According to PBEsol, InMnVBr6 in P312 has a single-crystal elastic constant C13 of 11.76 GPa, a single-crystal elastic constant C33 of 15.29 GPa, a single-crystal elastic constant C44 of 9.58 GPa, a Poisson's ratio (Voigt–Reuss–Hill average) of 0.283, a longitudinal sound velocity vl (polycrystalline) of 2.577 km s⁻¹ and a transverse wave speed cT in a polycrystalline solid of 1.418 km s⁻¹.

According to r2SCAN, InSiCN in P3m1, no. 156 has a single-crystal elastic constant C13 of 79.16 GPa, a single-crystal elastic constant C33 of 439.1 GPa, a single-crystal elastic constant C44 of 78.03 GPa, a Poisson's ratio (Voigt–Reuss–Hill average) of 0.250, an estimated Vickers hardness (empirical correlation) of 15.88 GPa and a longitudinal sound velocity vl (polycrystalline) of 7.534 km s⁻¹.

At the PBEsol level, Ca2LiO2Br in R-3m, no. 166 shows a single-crystal elastic constant C13 of 30.71 GPa, a single-crystal elastic constant C33 of 111.6 GPa, a single-crystal elastic constant C44 of 10.91 GPa, a Poisson's ratio (Voigt–Reuss–Hill average) of 0.341, a longitudinal sound velocity vl (polycrystalline) of 5.435 km s⁻¹ and a transverse wave speed cT in a polycrystalline solid of 2.673 km s⁻¹.

At the PBEsol level, Hf2AgIn in P4/mmm, no. 123 shows a single-crystal elastic constant C13 of 100.5 GPa, a single-crystal elastic constant C33 of 160.5 GPa, a single-crystal elastic constant C44 of 77.81 GPa, an orientationally averaged unscreened plasma frequency of 4.578 eV, an intraband plasma frequency ωp (E ∥ ab) of 4.971 eV and a c-axis Drude plasma frequency of 3.669 eV.

At the HSE06 level, Pt2CoAl in P4/mmm, no. 123 shows a single-crystal elastic constant C13 of 163.6 GPa, a single-crystal elastic constant C33 of 280.2 GPa, a single-crystal elastic constant C44 of 103.6 GPa, a largest atomic spin magnetic moment of 2.106 μB, a Poisson's ratio (Voigt–Reuss–Hill average) of 0.329 and a longitudinal sound velocity vl (polycrystalline) of 4.640 km s⁻¹.

According to PBEsol, Sr2LaFeRu2O9 in P-3m1 has a single-crystal elastic constant C13 of 135.5 GPa, a single-crystal elastic constant C33 of 276.2 GPa, a single-crystal elastic constant C44 of 91.41 GPa, a max. Γ phonon freq. (computed cell) of 722.1 cm^-1, a largest atomic spin magnetic moment of 3.597 μB and a Poisson's ratio (Voigt–Reuss–Hill average) of 0.304.

At the PBEsol level, ordered In0.125Ga0.625Al0.25P in R3m, no. 160 shows a single-crystal elastic constant C13 of 41.82 GPa, a single-crystal elastic constant C33 of 166.6 GPa, a single-crystal elastic constant C44 of 41.60 GPa, a Poisson's ratio (Voigt–Reuss–Hill average) of 0.259, an estimated Vickers hardness (empirical correlation) of 7.150 GPa and a longitudinal sound velocity vl (polycrystalline) of 6.176 km s⁻¹.

According to PBEsol, Ag2CuNbTe4 in P-42m, no. 111 has a single-crystal elastic constant C13 of 14.30 GPa, a single-crystal elastic constant C33 of 55.25 GPa, a single-crystal elastic constant C44 of 13.84 GPa, a Poisson's ratio (Voigt–Reuss–Hill average) of 0.267, a longitudinal sound velocity vl (polycrystalline) of 2.715 km s⁻¹ and a transverse wave speed cT in a polycrystalline solid of 1.532 km s⁻¹.

According to WC, CuGa3P2Se2 in P-4m2, no. 115 has a single-crystal elastic constant C13 of 59.45 GPa, a single-crystal elastic constant C33 of 111.3 GPa, a single-crystal elastic constant C44 of 46.53 GPa, a Poisson's ratio (Voigt–Reuss–Hill average) of 0.290, a longitudinal sound velocity vl (polycrystalline) of 5.108 km s⁻¹ and a transverse wave speed cT in a polycrystalline solid of 2.777 km s⁻¹.

At the LDA level, Au2WS4 in I-42m shows a single-crystal elastic constant C13 of 26.36 GPa, a single-crystal elastic constant C33 of 32.17 GPa, a single-crystal elastic constant C44 of 21.80 GPa and a Poisson's ratio (Voigt–Reuss–Hill average) of 0.255.

According to PBEsol, NbTi3 in I4/mmm has a single-crystal elastic constant C13 of 119.0 GPa, a single-crystal elastic constant C33 of 176.7 GPa, a single-crystal elastic constant C44 of 39.54 GPa and a Poisson's ratio (Voigt–Reuss–Hill average) of 0.410.

At the r2SCAN level, TbRu2B2 in I4/mmm, no. 139 shows a single-crystal elastic constant C13 of 66.01 GPa, a single-crystal elastic constant C33 of 168.1 GPa, a single-crystal elastic constant C44 of 21.61 GPa, a largest atomic spin magnetic moment of 5.980 μB, a Poisson's ratio (Voigt–Reuss–Hill average) of 0.317 and a longitudinal sound velocity vl (polycrystalline) of 4.778 km s⁻¹.

At the PBEsol level, SrAl2C2 in P-3m1, no. 164 shows a single-crystal elastic constant C13 of 48.59 GPa, a single-crystal elastic constant C33 of 255.9 GPa, a single-crystal elastic constant C44 of 100.2 GPa, a Poisson's ratio (Voigt–Reuss–Hill average) of 0.165, a longitudinal sound velocity vl (polycrystalline) of 8.142 km s⁻¹ and a transverse wave speed cT in a polycrystalline solid of 5.159 km s⁻¹.

At the PBEsol level, Ti2V in P-3m1, no. 164 shows a single-crystal elastic constant C13 of 99.52 GPa, a single-crystal elastic constant C33 of 203.6 GPa, a single-crystal elastic constant C44 of 27.10 GPa, an orientationally averaged unscreened plasma frequency of 4.974 eV, an intraband plasma frequency ωp (E ∥ ab) of 4.744 eV and a c-axis Drude plasma frequency of 5.405 eV.

According to PBEsol, Li2SrSe2 in P-3m1, no. 164 has a single-crystal elastic constant C13 of 24.21 GPa, a single-crystal elastic constant C33 of 77.64 GPa, a single-crystal elastic constant C44 of 29.55 GPa, a Poisson's ratio (Voigt–Reuss–Hill average) of 0.224, a longitudinal sound velocity vl (polycrystalline) of 4.468 km s⁻¹ and a transverse wave speed cT in a polycrystalline solid of 2.667 km s⁻¹.

According to LDA, CsGaPH in P3m1, no. 156 has a single-crystal elastic constant C13 of 24.82 GPa, a single-crystal elastic constant C33 of 54.21 GPa, a single-crystal elastic constant C44 of 30.58 GPa, a Poisson's ratio (Voigt–Reuss–Hill average) of 0.243, a longitudinal sound velocity vl (polycrystalline) of 4.185 km s⁻¹ and a transverse wave speed cT in a polycrystalline solid of 2.438 km s⁻¹.

According to PBEsol, ordered Fe3Sn0.5Ge0.5 in P4/mmm, no. 123 has a single-crystal elastic constant C13 of 178.3 GPa, a single-crystal elastic constant C33 of 224.7 GPa, a single-crystal elastic constant C44 of 112.8 GPa, a largest atomic spin magnetic moment of 2.249 μB, a Poisson's ratio (Voigt–Reuss–Hill average) of 0.347 and a longitudinal sound velocity vl (polycrystalline) of 5.637 km s⁻¹.

At the PBEsol level, TiRuNiAl in P4mm, no. 99 shows a single-crystal elastic constant C13 of 125.0 GPa, a single-crystal elastic constant C33 of 345.6 GPa, a single-crystal elastic constant C44 of 89.63 GPa, a Poisson's ratio (Voigt–Reuss–Hill average) of 0.291, a longitudinal sound velocity vl (polycrystalline) of 6.652 km s⁻¹ and a transverse wave speed cT in a polycrystalline solid of 3.613 km s⁻¹.

According to PBEsol, ordered AgIn0.5Al0.5Te2 in I-4, no. 82 has a single-crystal elastic constant C13 of 40.66 GPa, a single-crystal elastic constant C33 of 58.71 GPa, a single-crystal elastic constant C44 of 21.84 GPa, a Poisson's ratio (Voigt–Reuss–Hill average) of 0.348, a longitudinal sound velocity vl (polycrystalline) of 3.450 km s⁻¹ and a transverse wave speed cT in a polycrystalline solid of 1.664 km s⁻¹.

According to PBEsol, LaPbO2Br in I4mm, no. 107 has a single-crystal elastic constant C13 of 17.08 GPa, a single-crystal elastic constant C33 of 27.46 GPa, a single-crystal elastic constant C44 of 14.98 GPa, a Poisson's ratio (Voigt–Reuss–Hill average) of 0.238, a longitudinal sound velocity vl (polycrystalline) of 2.994 km s⁻¹ and a transverse wave speed cT in a polycrystalline solid of 1.756 km s⁻¹.

According to PBEsol, CsLaSeTe in R3m, no. 160 has a single-crystal elastic constant C13 of 20.22 GPa, a single-crystal elastic constant C33 of 51.73 GPa, a single-crystal elastic constant C44 of 18.36 GPa, a Poisson's ratio (Voigt–Reuss–Hill average) of 0.270, a longitudinal sound velocity vl (polycrystalline) of 3.168 km s⁻¹ and a transverse wave speed cT in a polycrystalline solid of 1.778 km s⁻¹.

At the HSE06 level, Ag2ZnF4 in I-4, no. 82 shows a single-crystal elastic constant C13 of 20.76 GPa, a single-crystal elastic constant C33 of 31.14 GPa, a single-crystal elastic constant C44 of 3.69 GPa and a Poisson's ratio (Voigt–Reuss–Hill average) of 0.445.

At the HSE12s level, MgSc2SnN4 in I-42m, no. 121 shows a single-crystal elastic constant C13 of 126.9 GPa, a single-crystal elastic constant C33 of 185.8 GPa, a single-crystal elastic constant C44 of 83.62 GPa, a Poisson's ratio (Voigt–Reuss–Hill average) of 0.330, a longitudinal sound velocity vl (polycrystalline) of 7.186 km s⁻¹ and a transverse wave speed cT in a polycrystalline solid of 3.618 km s⁻¹.

At the PBEsol level, Mg3Sc2O6 in R3m, no. 160 shows a single-crystal elastic constant C13 of 79.85 GPa, a single-crystal elastic constant C33 of 210.7 GPa, a single-crystal elastic constant C44 of 55.76 GPa, a Poisson's ratio (Voigt–Reuss–Hill average) of 0.321, a longitudinal sound velocity vl (polycrystalline) of 8.162 km s⁻¹ and a transverse wave speed cT in a polycrystalline solid of 4.190 km s⁻¹.